DFT results

* stannite CZGSe, Co dopant on a Cu site, substituted fraction x = 1/8: r²SCAN lattice constant a 5.604 Å, lattice constant c 11.19 Å, mean distance from the doped site to its 4 nearest neighbours 2.389 Å, change in volume per atom 0.768 %
* Cu2MgO3 in Pmmn, Na dopant on a Cu site, 12.5% Na-doped: r²SCAN lattice constant a 4.032 Å, lattice constant b 9.377 Å, lattice constant c 3.174 Å, mean distance from the doped site to its 4 nearest neighbours 2.190 Å, change in volume per atom 0.361 %